Computed values

CoCu (P-6m2) (+2.25% biaxial strain in the (10-10) plane, other dimensions held) was studied in DFT (PBEsol) (remark: doubtful), where its strain energy equals 12.60 meV/atom.

Within DFT (PBEsol), monoclinic CrTiCN (Cm, #8) (+3.6% biaxial strain parallel to (001), zero out-of-plane strain) is found to have a calculated band gap of 0.00 eV.

Within HSE06 hybrid DFT, trigonal Zr2HfO6 (P-3m1, #164) is found to have a calculated minimum vertical band gap of 5.277 eV.

monoclinic Zr2Ni2GeSi3 (Pm, #6) was studied in SevenNet-l3i5 (machine-learned potential) (remark: doubtful: it relaxed to a cell whose proportions differ from the given one's by over 8%), where its volume equals 15.8 A^3/atom.